Formula & Case & Method & Remark & Desorption energy of the etch product [eV] \\
\hline
fluorinated monoclinic ZrO2(-111), with 18.0 F per nm² & reaction Zr(CH3CN)2* + 4 F* → Zr vacancy + ZrF4(CH3CN)2(g) at a top Zr atom (originally bonded to 6 F; already out on the surface, 6.4 Å from its lattice site), in a rebuilt form of the surface, 1.33 nm² cell & RPBE//r2SCAN+rVV10 & not checked against measurements; a state may be metastable; includes a rearrangement of the surface; the surface has many rebuilt forms, and lower ones may exist; the surface is metastable, as it has a lower form & 0.66 \\